Simulation summary

W₂C in No. 162 by PET-OMAD-S (machine-learned potential) → volume 12.4 Å³/atom
Ca3Ga in Fm-3m, at 2 GPa by r2SCAN+D4 → volume 28.0 Å³/atom